Simulation summary

gaseous AlH2(SH), name: dihydrido(sulfanyl)aluminium | ωB97M-V without VV10//ωB97X-D3(BJ) (remark: not checked against measurements) | mean electronic polarisability at zero frequency 7.70 Å^3
gaseous Ti(C5Me5)(OMe), name: methoxo(pentamethylcyclopentadienyl)titanium | ωB97M-V without VV10//ωB97X-D3(BJ) (remark: not checked against measurements) | mean electronic polarisability at zero frequency 25.7 Å^3
gaseous Mg(OMe), name: methoxomagnesium | ωB97M-V without VV10//ωB97X-D3(BJ) (remark: not checked against measurements) | mean electronic polarisability at zero frequency 10.1 Å^3
gaseous CI2, name: diiodomethylene | ωB97M-V without VV10//ωB97X-D3(BJ) (remark: not checked against measurements) | mean electronic polarisability at zero frequency 12.9 Å^3
gaseous Zr(MeCp)2Me, name: methylbis(methylcyclopentadienyl)zirconium | ωB97M-V without VV10//ωB97X-D3(BJ) (remark: not checked against measurements) | mean electronic polarisability at zero frequency 27.0 Å^3
gaseous SiMe2(SiH3), name: dimethyl(silyl)silicon | ωB97M-V without VV10//ωB97X-D3(BJ) (remark: not checked against measurements) | mean electronic polarisability at zero frequency 13.6 Å^3
gaseous CHFCl, name: chlorofluoromethyl radical | ωB97M-V without VV10//ωB97X-D3(BJ) (remark: not checked against measurements) | mean electronic polarisability at zero frequency 4.42 Å^3